First-principles data

At the PBE+D3(BJ) level, ordered In0.5Al0.5N (P3m1, #156) (at 6 GPa) shows an atomic volume of 13 Å³ per atom. At the PET-OMAD-S (machine-learned potential) level, CdZnAsCl (R3m, #160) (at 1 GPa) shows an atomic volume of 25 Å³ per atom. According to PBE, CdPtH6 (R-3) has an arithmetic mean of the Voigt and Reuss shear moduli of 14.64 GPa, a VRH Young's modulus of 37.40 GPa, a stiffness matrix element C11 of 50.20 GPa, a stiffness matrix element C12 of 10.18 GPa and a stiffness matrix element C13 of 15.39 GPa. According to PBE, rhombohedral BiFeO3 (+2.4% biaxial strain in the (0001) plane) has a highest spin moment of any atom of 3.667 μB. Measurements on unstrained BiFeO3 (perovskite, R3c) find an ordered moment of 3.7 μB (for Fe, neutron diffraction).